DFT results

compound & symmetry & system & functional & remark & result \\
\hline
intermetallic ZrCo$_{5}$ & F-43m & under uniaxial strain of -2.4% in the [111] direction & HSE06 & - & net magnetic moment μ 1.29 μB/atom \\
TiV3In2Ge2 & P3m1 & - & r2SCAN & - & average volume per atom 17.7 Å3/atom \\
silver copper indium selenide (AgCuIn$_{2}$Se$_{4}$) & I-42m & - & MACE-MPA-0 (machine-learned potential) & without LO-TO splitting & ω$_{max}$(Γ) 188 cm-1 \\
rubidium tantalum chloride (RbTaCl$_{6}$) & Cmme & at 2.5 gigapascals & optB88-vdW & - & hole eff. mass (directional harmonic avg.) 2.533 m₀ \\